DFT results

Ge, nearest-neighbor Al_Ge–N_Ge pair, net magnetization 1 μB (q = -1), 0 μB (q = -2) by DFT-r2SCAN (remark: one charge is never the lowest (negative U); the carrier changes its orbital on the way; from an extrapolated curve; such barriers missed their lab check, and real ones can be far lower) => classical capture barrier from the configuration-coordinate curves (hole capture at charge -2) 0.01 eV
beta-Ga2O3 in C2/m, nearest-neighbor Vac_Ga–H_i pair, Ga site, CN = 4 (O), d_avg = 1.84 Å, M = 1 μB (q = -1), 0 μB (q = -2), metastable at q = -2 by HISS (remark: the host also self-traps holes; from an extrapolated curve; such barriers missed their lab check, and real ones can be far lower) => classical capture barrier from the configuration-coordinate curves (hole capture at charge -2) 0.48 eV
GaN, nearest-neighbor Vac_Ga–F_i pair, net magnetization 1 μB (q = -1), 0 μB (q = -2) by DFT-r2SCAN (remark: the spin is unsure; from an extrapolated curve; such barriers missed their lab check, and real ones can be far lower) => classical capture barrier from the configuration-coordinate curves (hole capture at charge -2) 1.57 eV
anatase TiO2, Mg_Ti, net magnetization 1 μB (q = +1), 0 μB (q = 0) by HISS (remark: the same atoms are lower as another defect; such barriers missed their lab check, and real ones can be far lower) => classical capture barrier from the configuration-coordinate curves (electron capture at charge +1) 0.28 eV, Marcus capture barrier (electron capture at charge +1) 0.27 eV